Calculated properties

With r2SCAN, we obtain for Li7B8C8 (space group P-3m1) a net magnetic moment μ of 0.00 μB per atom. Calculations on hexagonal Hf2Zr3Pt3 (space group P63/mcm) with r2SCAN yield a net magnetic moment μ of 0.00 μB per atom. Calculations on RuBeSi (space group I4mm) with r2SCAN yield a net magnetic moment μ of 0.00 μB per atom. With r2SCAN, we obtain for trigonal Ni3Be2Zn (space group P-3m1) (remark: the magnetic order is undecided) a net magnetic moment μ of 0.06 μB per atom. With HSE06, we obtain for hexagonal LiTiPtGa (space group P63mc) a net magnetic moment μ of 0.00 μB per atom. Calculations on tetragonal Sc14Ni3Ga3 (space group P42/nmc) with r2SCAN yield a net magnetic moment μ of 0.00 μB per atom. With r2SCAN+rVV10, we obtain for rhombohedral NaBiTe2 (space group R-3m) a net magnetic moment μ of 0.00 μB per atom. Calculations on orthorhombic GeS with optB86b-vdW yield a net magnetic moment μ of 0.00 μB per atom. With revTPSS, we obtain for tetragonal ThNBr (space group P4/nmm) a net magnetic moment μ of 0.00 μB per atom. Calculations on orthorhombic Tl2Ni2O7 (space group Imma) with r2SCAN+U yield a net magnetic moment μ of 0.00 μB per atom. Calculations on LaSbSe (space group P4/nmm) with r2SCAN+rVV10 yield a net magnetic moment μ of 0.00 μB per atom. Calculations on tetragonal HgZnSi2As4 (space group I-42m) with r2SCAN yield a net magnetic moment μ of 0.00 μB per atom. With HSE06, we obtain for monoclinic Pt3GeO8 (space group C2/m) a net magnetic moment μ of 0.00 μB per atom. With r2SCAN, we obtain for ErHSe (space group P-6m2) (remark: 4f moments left out) a net magnetic moment μ of 0.00 μB per atom. With HSE06, we obtain for rhombohedral Ni2InO4 (space group R-3m) (remark: the magnetic order is undecided) a net magnetic moment μ of 0.00 μB per atom. With r2SCAN+rVV10, we obtain for rhombohedral Bi2Hg3O6 (space group R-3c) a net magnetic moment μ of 0.00 μB per atom. Calculations on ZnGa3 (space group Pm-3m) with PBEsol yield a net magnetic moment μ of 0.00 μB per atom. With r2SCAN+U, we obtain for tetragonal NbMoO4 (space group I41md) a net magnetic moment μ of 0.00 μB per atom. With r2SCAN+U, we obtain for monoclinic Sr2Pb2CePrCu3O10 (space group Cm) (remark: 4f moments left out) a net magnetic moment μ of 0.00 μB per atom. Calculations on tetragonal MgBeGe2As4 (space group I-4) with r2SCAN yield a net magnetic moment μ of 0.00 μB per atom. Calculations on tetragonal Mg5Bi2Sb8 (space group I4122) with r2SCAN+rVV10 yield a net magnetic moment μ of 0.00 μB per atom. With r2SCAN, we obtain for LaGaC3 (space group P6/mmm) a net magnetic moment μ of 0.00 μB per atom. With r2SCAN, we obtain for cubic RaTe (space group Fm-3m) a net magnetic moment μ of 0.00 μB per atom. Calculations on tetragonal IrTaO4 (space group P-421m) with r2SCAN yield a net magnetic moment μ of 0.00 μB per atom. With r2SCAN, we obtain for tetragonal Sc4ZrAu5 (space group P4/m) a net magnetic moment μ of 0.00 μB per atom. Calculations on tetragonal AgInTe2 (space group I-42d) with r2SCAN yield a net magnetic moment μ of 0.00 μB per atom. Calculations on Cs2AuIn3Te6 (space group C2/c) with r2SCAN+rVV10 yield a net magnetic moment μ of 0.00 μB per atom. Calculations on Mg2CdTe3 (space group P42/mmc) with r2SCAN yield a net magnetic moment μ of 0.00 μB per atom. Calculations on cubic Li2CaSi (space group Fm-3m) with r2SCAN yield a net magnetic moment μ of 0.00 μB per atom. Calculations on orthorhombic SnBrF (space group Pnma) with B3LYP yield a net magnetic moment μ of 0.00 μB per atom. Calculations on orthorhombic DyBO3 (space group Pnma) with r2SCAN (remark: 4f moments left out) yield a net magnetic moment μ of 0.00 μB per atom. Calculations on monoclinic TiSnWO6 (space group P21/c) with r2SCAN yield a net magnetic moment μ of 0.00 μB per atom.